gaseous RuO2Br, name: bromodioxoruthenium | ωB97M-V without VV10//ωB97X-D3(BJ) (remark: not checked against measurements) | mean static electronic polarizability: 9.66 Å³
gaseous Sn(NEtMe)4, name: tetrakis(ethylmethylamido)tin | ωB97M-V without VV10//ωB97X-D3(BJ) (remark: not checked against measurements) | mean static electronic polarizability: 32.8 Å³
gaseous VO(OiPr)3, name: triisopropoxooxovanadium | ωB97M-V without VV10//ωB97X-D3(BJ) (remark: not checked against measurements) | mean static electronic polarizability: 24.4 Å³
gaseous Si(OMe)4, name: tetramethoxysilane | ωB97M-V without VV10//ωB97X-D3(BJ) (remark: not checked against measurements) | mean static electronic polarizability: 13.1 Å³
gaseous CF2ICF2I, name: tetrafluoro-1,2-diiodoethane | ωB97M-V without VV10//ωB97X-D3(BJ) (remark: not checked against measurements) | mean static electronic polarizability: 14.7 Å³
gaseous SF4Cl, name: chlorotetrafluorosulfur | ωB97M-V without VV10//ωB97X-D3(BJ) (remark: not checked against measurements) | mean static electronic polarizability: 7.11 Å³
gaseous P(CF3)2, name: bis(trifluoromethyl)phosphorus | ωB97M-V without VV10//ωB97X-D3(BJ) (remark: not checked against measurements) | mean static electronic polarizability: 8.35 Å³
gaseous IrO2, name: iridium dioxide | ωB97M-V without VV10//ωB97X-D3(BJ) (remark: not checked against measurements) | mean static electronic polarizability: 6.06 Å³
gaseous ScI2, name: scandium diiodide | ωB97M-V without VV10//ωB97X-D3(BJ) (remark: not checked against measurements) | mean static electronic polarizability: 15.8 Å³
gaseous Fe(CO)4(CNMe), name: tetracarbonyl(methyl isocyanide)iron | ωB97M-V without VV10//ωB97X-D3(BJ) (remark: not checked against measurements) | mean static electronic polarizability: 18.5 Å³
gaseous GaH(NH2), name: amidohydridogallium | ωB97M-V without VV10//ωB97X-D3(BJ) (remark: not checked against measurements) | mean static electronic polarizability: 6.94 Å³
gaseous Ta(NtBu)Br2, name: dibromo(tert-butylimido)tantalum | ωB97M-V without VV10//ωB97X-D3(BJ) (remark: not checked against measurements) | mean static electronic polarizability: 21.7 Å³
gaseous MoF3Cl2, name: dichlorotrifluoromolybdenum | ωB97M-V without VV10//ωB97X-D3(BJ) (remark: not checked against measurements) | mean static electronic polarizability: 10.9 Å³
gaseous Cu(acac)(SMe2), name: (acetylacetonato)(dimethyl sulfide)copper | ωB97M-V without VV10//ωB97X-D3(BJ) (remark: not checked against measurements) | mean static electronic polarizability: 21.3 Å³
gaseous RuO2Br2, name: dibromodioxoruthenium | ωB97M-V without VV10//ωB97X-D3(BJ) (remark: not checked against measurements) | mean static electronic polarizability: 12.9 Å³
gaseous YCl2(OiPr), name: dichloro(isopropoxo)yttrium | ωB97M-V without VV10//ωB97X-D3(BJ) (remark: not checked against measurements) | mean static electronic polarizability: 16.1 Å³
gaseous RuHCl2, name: dichlorohydridoruthenium | ωB97M-V without VV10//ωB97X-D3(BJ) (remark: not checked against measurements) | mean static electronic polarizability: 10.2 Å³
gaseous GaCl(NH2)2, name: diamidochlorogallium | ωB97M-V without VV10//ωB97X-D3(BJ) (remark: not checked against measurements) | mean static electronic polarizability: 8.85 Å³
gaseous CuCl(N2), name: chloro(dinitrogen)copper | ωB97M-V without VV10//ωB97X-D3(BJ) (remark: not checked against measurements) | mean static electronic polarizability: 7.77 Å³
gaseous Ru(dmbd)(CO)3, name: tricarbonyl(2,3-dimethylbutadiene)ruthenium | ωB97M-V without VV10//ωB97X-D3(BJ) (remark: not checked against measurements) | mean static electronic polarizability: 22.2 Å³
gaseous TiF2(NH2), name: amidodifluorotitanium | ωB97M-V without VV10//ωB97X-D3(BJ) (remark: not checked against measurements) | mean static electronic polarizability: 6.51 Å³
gaseous SbBr3, name: antimony tribromide | ωB97M-V without VV10//ωB97X-D3(BJ) (remark: not checked against measurements) | mean static electronic polarizability: 16.1 Å³
gaseous InCl2(NiPr2), name: dichloro(diisopropylamido)indium | ωB97M-V without VV10//ωB97X-D3(BJ) (remark: not checked against measurements) | mean static electronic polarizability: 21.6 Å³
gaseous BMeCl2, name: dichloro(methyl)borane | ωB97M-V without VV10//ωB97X-D3(BJ) (remark: not checked against measurements) | mean static electronic polarizability: 8.20 Å³